Task: estimate the harmonic transition-state theory on optB88-vdW//rev-vdW-DF2 result for H transfer from adsorbed NH3 to adsorbed acac, giving Hacac* + NH2*, on Mo(111) (Hacac: acetylacetone (enol), acac: acetylacetonate) (remark: the same calculation in rev-vdW-DF2 missed its lab check on barriers).
Answer: log₁₀(k1/s⁻¹), forward step, per site with θ = 1 for each adsorbed reactant, T = 200 °C 1.5, log₁₀(k1/s⁻¹), forward step, per site with θ = 1 for each adsorbed reactant, T = 300 °C 3.3, log₁₀(k1/s⁻¹), forward step, per site with θ = 1 for each adsorbed reactant, T = 400 °C 4.5 and log10 of the reverse rate constant in s⁻¹ at 300 °C, per site at unit coverages 7.5

Q: What does harmonic transition-state theory on rev-vdW-DF2 give for the reaction cyclo[C(CF3)CHC(CF3)OSiO]* → SiOC(CF3)(CHC(CF3)(O))* on Rh(111) (remark: this method missed its lab check on barriers)?
A: The log10 k_fwd (s⁻¹) at 200 °C is 10.5, the log10 k_fwd (s⁻¹) at 300 °C is 10.8, the log10 k_fwd (s⁻¹) at 400 °C is 11.1 and the log₁₀ of the backward rate constant kb (s⁻¹) at 300 °C is 11.1.

Task: estimate the harmonic transition-state theory on r2SCAN+rVV10//rev-vdW-DF2 result for the bond scission of adsorbed CH3CH2CH2CH that gives CH3CH2CH2C* and H* on tungsten (110) (remark: the same calculation in rev-vdW-DF2 missed its lab check on barriers).
Answer: log10 k_fwd (s⁻¹) at 200 °C 11.7, log10 k_fwd (s⁻¹) at 300 °C 12.1, log10 k_fwd (s⁻¹) at 400 °C 12.4 and log10 of the reverse rate constant in s⁻¹ at 300 °C, per site at unit coverages 2.9

Q: What does harmonic transition-state theory on r2SCAN+rVV10//rev-vdW-DF2 give for CH2NH2* → CH2* + NH2* on Ru(10-15) (remark: the same calculation in rev-vdW-DF2 missed its lab check on barriers)?
A: The log10 k_fwd (s⁻¹) at 200 °C is 2.5, the log10 k_fwd (s⁻¹) at 300 °C is 4.5, the log10 k_fwd (s⁻¹) at 400 °C is 5.8 and the log10 of the reverse rate constant in s⁻¹ at 300 °C, per site at unit coverages is -3.3.

Q: What does harmonic transition-state theory on r2SCAN+rVV10//rev-vdW-DF2 give for the reaction dmap* → CH3N(CH3)CH2C(CH3)O* + H* on Al/Ni-terminated NiAl(110) (dmap: 1-dimethylamino-2-propoxide) (remark: the same calculation in rev-vdW-DF2 missed its lab check on barriers)?
A: The log10 k_fwd (s⁻¹) at 200 °C is 1.7, the log10 k_fwd (s⁻¹) at 300 °C is 3.7, the log10 k_fwd (s⁻¹) at 400 °C is 5.1 and the log10 of the reverse rate constant in s⁻¹ at 300 °C, per site at unit coverages is 7.1.

Q: What does harmonic transition-state theory on rev-vdW-DF2 give for the reaction Al(CH3CH(CH2)CH3)Cl* → AlCl* + CH3CH(CH2)CH3* on Al-terminated θ-CuAl2(001) (remark: this method missed its lab check on barriers)?
A: The log10 k_fwd (s⁻¹) at 200 °C is 6.3, the log10 k_fwd (s⁻¹) at 300 °C is 7.4, the log10 k_fwd (s⁻¹) at 400 °C is 8.2 and the log10 of the reverse rate constant in s⁻¹ at 300 °C, per site at unit coverages is 10.1.

Task: estimate the harmonic transition-state theory on RPBE//rev-vdW-DF2 result for the reaction Ir(acac)* → Ir* + acac* on Ir(111) (acac: acetylacetonate).
Answer: log10 k_fwd (s⁻¹) at 200 °C -0.7, log10 k_fwd (s⁻¹) at 300 °C 1.8, log10 k_fwd (s⁻¹) at 400 °C 3.6 and log10 of the reverse rate constant in s⁻¹ at 300 °C, per site at unit coverages 8.4

Q: What does harmonic transition-state theory on r2SCAN+rVV10//rev-vdW-DF2 give for the breakup of the adsorbed iridium complex Ir(cyclo[CCHCHCHCH])(CO)2 into surface-bound Ir(CO)2 and cyclo[CCHCHCHCH] fragments on IrAl(110) terminated by aluminum and iridium (remark: the same calculation in rev-vdW-DF2 missed its lab check on barriers)?
A: The log10 k_fwd (s⁻¹) at 200 °C is 1.3, the log10 k_fwd (s⁻¹) at 300 °C is 3.4, the log10 k_fwd (s⁻¹) at 400 °C is 4.9 and the log10 of the reverse rate constant in s⁻¹ at 300 °C, per site at unit coverages is 7.5.

Q: What does harmonic transition-state theory on optB88-vdW//rev-vdW-DF2 give for dissociation of adsorbed SiFI3 into SiI3* and F* on Si-terminated TaSi2(10-12) (remark: the same calculation in rev-vdW-DF2 missed its lab check on barriers; the path may rise further; only an estimate, as no saddle converged; further bonds break past the saddle)?
A: The log10 k_fwd (s⁻¹) at 200 °C is 7.6, the log10 k_fwd (s⁻¹) at 300 °C is 8.4, the log10 k_fwd (s⁻¹) at 400 °C is 9.0, the log10 of the reverse rate constant in s⁻¹ at 300 °C, per site at unit coverages is 0.8 and the log10 γ at 300 °C, γ = reaction probability per gas-surface collision is -2.6.

Task: estimate the harmonic transition-state theory on RPBE//rev-vdW-DF2 result for SiHF_ads → SiF_ads + H_ads on silicon-terminated CoSi2(111).
Answer: log10 k_fwd (s⁻¹) at 200 °C 3.8, log10 k_fwd (s⁻¹) at 300 °C 5.4, log10 k_fwd (s⁻¹) at 400 °C 6.6 and log10 of the reverse rate constant in s⁻¹ at 300 °C, per site at unit coverages 3.5

Task: estimate the harmonic transition-state theory on rev-vdW-DF2 result for RuH(PF3)_ads → Ru(PF3)_ads + H_ads on aluminum-terminated RuAl(100) (remark: this method missed its lab check on barriers).
Answer: log10 k_fwd (s⁻¹) at 200 °C 4.9, log10 k_fwd (s⁻¹) at 300 °C 6.2, log10 k_fwd (s⁻¹) at 400 °C 7.2 and log10 of the reverse rate constant in s⁻¹ at 300 °C, per site at unit coverages 10.3

Q: What does harmonic transition-state theory on r2SCAN+rVV10//rev-vdW-DF2 give for the reaction CCCC* → 2 C2* on Si-terminated C54-TiSi2(111) (remark: the same calculation in rev-vdW-DF2 missed its lab check on barriers; the surface itself rearranges)?
A: The log10 k_fwd (s⁻¹) at 200 °C is 1.6, the log10 k_fwd (s⁻¹) at 300 °C is 3.7, the log10 k_fwd (s⁻¹) at 400 °C is 5.1 and the log10 of the reverse rate constant in s⁻¹ at 300 °C, per site at unit coverages is 4.5.

Task: estimate the harmonic transition-state theory on RPBE//rev-vdW-DF2 result for the reaction Si(CH3)(N(C(CH3)(NCH(CH3)2))(CH(CH3)2))* → iPr-amd* + SiCH3* on Cu(111) (iPr-amd: N,N'-diisopropylacetamidinate).
Answer: log10 k_fwd (s⁻¹) at 200 °C 4.5, log10 k_fwd (s⁻¹) at 300 °C 5.8, log10 k_fwd (s⁻¹) at 400 °C 6.7 and log10 of the reverse rate constant in s⁻¹ at 300 °C, per site at unit coverages 6.2

Q: What does harmonic transition-state theory on optB88-vdW//rev-vdW-DF2 give for CH2NC* dissociation to CH2* and CN* on the mixed Ni/Si termination of NiSi(010) (b < a < c setting) (remark: the same calculation in rev-vdW-DF2 missed its lab check on barriers)?
A: The log10 k_fwd (s⁻¹) at 200 °C is 3.4, the log10 k_fwd (s⁻¹) at 300 °C is 5.2, the log10 k_fwd (s⁻¹) at 400 °C is 6.6 and the log10 of the reverse rate constant in s⁻¹ at 300 °C, per site at unit coverages is -0.3.

Q: What does harmonic transition-state theory on rev-vdW-DF2 give for the bond-breaking step that turns adsorbed CH3CHCH into adsorbed CH2CHCH plus hydrogen adatom on Al/Rh-terminated RhAl(110) (remark: this method missed its lab check on barriers)?
A: The log10 k_fwd (s⁻¹) at 200 °C is 2.8, the log10 k_fwd (s⁻¹) at 300 °C is 4.5, the log10 k_fwd (s⁻¹) at 400 °C is 5.7 and the log10 of the reverse rate constant in s⁻¹ at 300 °C, per site at unit coverages is 5.9.

Q: What does harmonic transition-state theory on r2SCAN+rVV10//rev-vdW-DF2 give for Ta(HCl)(NH)Cl4* → Ta(NH)Cl4* + HCl* on the N-terminated ε-TaN(10-11) surface (remark: the same calculation in rev-vdW-DF2 missed its lab check on barriers; a lower path, on which other bonds change too, may exist; a reactant or product has no intact minimum; further bonds break past the saddle)?
A: The log10 k_fwd (s⁻¹) at 200 °C is 6.0, the log10 k_fwd (s⁻¹) at 300 °C is 7.2 and the log10 k_fwd (s⁻¹) at 400 °C is 8.0.

Task: estimate the harmonic transition-state theory on rev-vdW-DF2 result for CHNCH* → HCN* + CH* on Si-terminated tetragonal MoSi2(112) (remark: this method missed its lab check on barriers; the surface itself rearranges).
Answer: log10 k_fwd (s⁻¹) at 200 °C 1.1, log10 k_fwd (s⁻¹) at 300 °C 3.2, log10 k_fwd (s⁻¹) at 400 °C 4.6 and log10 of the reverse rate constant in s⁻¹ at 300 °C, per site at unit coverages -5.0

Q: What does harmonic transition-state theory on r2SCAN+rVV10//rev-vdW-DF2 give for the dissociation step MoO2(NH)Br2(ad) → MoO2Br2(ad) + NH(ad) on β-Mo2N(001) with mixed Mo/N termination (remark: the same calculation in rev-vdW-DF2 missed its lab check on barriers)?
A: The log10 k_fwd (s⁻¹) at 200 °C is -0.9, the log10 k_fwd (s⁻¹) at 300 °C is 1.6, the log10 k_fwd (s⁻¹) at 400 °C is 3.4 and the log10 of the reverse rate constant in s⁻¹ at 300 °C, per site at unit coverages is -9.8.

Task: estimate the harmonic transition-state theory on RPBE//rev-vdW-DF2 result for the dissociation of Ni(cyclo[CCHCHCHCH])(NO)* into Ni(NO)* and cyclo[CCHCHCHCH]* on the Si-terminated NiSi2(111) surface.
Answer: log10 k_fwd (s⁻¹) at 200 °C 6.1, log10 k_fwd (s⁻¹) at 300 °C 7.8, log10 k_fwd (s⁻¹) at 400 °C 9.0 and log10 of the reverse rate constant in s⁻¹ at 300 °C, per site at unit coverages 7.2

Q: What does harmonic transition-state theory on optB88-vdW//rev-vdW-DF2 give for HfCl2* → HfCl* + Cl* on Si-terminated HfSi(210) (b < c < a) (remark: the same calculation in rev-vdW-DF2 missed its lab check on barriers)?
A: The log10 k_fwd (s⁻¹) at 200 °C is -1.1, the log10 k_fwd (s⁻¹) at 300 °C is 1.4, the log10 k_fwd (s⁻¹) at 400 °C is 3.1 and the log10 of the reverse rate constant in s⁻¹ at 300 °C, per site at unit coverages is 9.9.